Computed values

compound & space group & case & method & remark & result & lab value \\
\hline
ZrNbN$_2$ & P4/mmm & (110)-plane biaxial strain: -3.6%, cell clamped out of plane & PBE & - & calculated band gap 0.00 eV & - \\
BaPbTi$_2$O$_6$ & P4/mmm & - & MACE-MPA-0 (machine-learned potential) & - & E$_f$ -2.83 eV/atom & - \\
Na$_2$NBr & P-6m2 & - & PET-MAD-S 1.6 (machine-learned potential) & - & E$_f$ -0.91 eV/atom & - \\
cubic Mn$_3$Ga & Fm-3m & - & PBEsol & not the ground state & volume per atom 11.4 Å^3/atom & - \\
WMo3N4 & P-6m2 & - & r2SCAN & - & E$_f$ -0.48 eV/atom & - \\
ZrSi5C5Sn & P3m1 & - & MACE-MPA-0 (machine-learned potential) & without LO-TO splitting & ω$_{max}$(Γ) 794 1/cm & - \\
PbTaO$_3$ & Pm-3m & at a pressure of 20 GPa & PBE & - & volume per atom 12.5 Å^3/atom & - \\
HfPtS$_2$Te$_2$ & - & 2D slab, +1% in-plane uniaxial strain perpendicular to the shortest lattice vector & r2SCAN & - & density of states within about 0.2 eV of the Fermi energy 0.189 states/eV per atom & - \\
rhombohedral BiAlO3 & R3c & - & PBEsol & doubtful & longest O–neighbour distance in the first coordination sphere 1.971 Å & - \\
Cd$_4$SSe$_2$Te & Pmm2 & -2% [010] uniaxial strain & Stillinger-Weber (force field) & - & volume per atom 28.1 Å^3/atom & - \\
TaV$_5$C$_4$Si$_2$ & P-3m1 & - & LDA & - & calculated band gap 0.00 eV & - \\
Hg$_2$MgTe$_3$ & P3m1 & - & AM05 & without LO-TO splitting & ω$_{max}$(Γ) 245 1/cm & - \\
Zn2GeSiN4 & P21 & +1% biaxial strain in the (001) plane & PET-MAD-S 1.6 (machine-learned potential) & - & strain energy E$_s$ 2.557 meV atom⁻¹; mean in-plane normal stress in the tension-positive convention 3.773 GPa & - \\
YGa$_2$N$_3$ & P-3m1 & - & PBE & - & volume per atom 11.4 Å^3/atom & - \\
manganese phosphide & P6$_3$/mmc & - & LAK & - & net spin moment 1.41 μ_B/atom & MnP (Pnma): saturation moment per atom = 0.6 μB (low-temperature saturation value) \\
RhCo$_3$Ni$_4$Al$_8$ & P4/mmm & +0.75% [110]/[001] shear strain & r2SCAN & - & density of states within about 0.4 eV of the Fermi energy 0.498 states/eV per atom; strain energy E$_s$ 0.290 meV atom⁻¹; shear stress 1.059 GPa & - \\
Bi$_2$FeAlO$_6$ & Pmm2 & (001)-plane biaxial strain: +2%, cell clamped out of plane & LDA & not the ground state; doubtful & direction-averaged hole mass m$_h$ (harmonic mean) 3.058 m_0 & - \\
HfOs$_2$ Laves phase & - & +1.5% [11-20] uniaxial strain & r2SCAN & - & strain averaged over the two transverse directions -0.481 % & - \\
In2GaPAs2 & P-4m2 & -1% biaxial strain in the (001) plane & PBEsol & - & ε$_⊥$ (normal to the (001) plane) 1.023 % & - \\
barium aluminum tantalate & Fm-3m & - & SevenNet-0 (machine-learned potential) & without LO-TO splitting & ω$_{max}$(Γ) 739 1/cm & - \\
zinc-blende GaP & F-43m & - & HSE06@PBE & - & calculated band gap 2.30 eV & band gap = 2.26 eV (zinc blende, indirect) \\
Hf$_3$Zr$_2$O$_{10}$ & I4/mmm & - & rSCAN & - & E$_f$ -3.83 eV/atom & - \\
beta-germanium(IV) nitride & P6$_3$/m & -1.5% [0001] uniaxial strain & SevenNet-l3i5+D3(BJ) (machine-learned potential) & - & strain energy E$_s$ 3.016 meV atom⁻¹; uniaxial normal stress (compression negative) -5.214 GPa & - \\
germanium oxide & Ima2 & - & PBEsol & - & a-axis lattice constant 10.91 Å; cell parameter along the b axis 8.310 Å; unit cell dimension c 5.080 Å; crystal density 3.018 g/cc; mean nearest-neighbour distance 1.745 Å; shortest interatomic distance involving Ge 1.735 Å & GeO2 (tetragonal, P42/mnm): density = 6.3 g/cm³ \\